Simulation summary

When Hf3ZrW2N6 (space group R3, No. 146) is calculated with PBEsol, the density of electronic states g(E) within roughly 0.4 eV on either side of the Fermi level is 0.384 states/eV per atom.